Calculated properties

| crystal | symmetry | theory | result |
|---|---|---|---|
| Mg3Ca | Pm-3m | GGA-PBEsol | calculated E$_{gap}$ 0.00 eV |
| La1 P2 Rh1 Ru1 | No. 119 | LAK | density of states N(E) averaged over approximately E$_{F}$ ± 0.2 eV 0.373 states/eV per atom |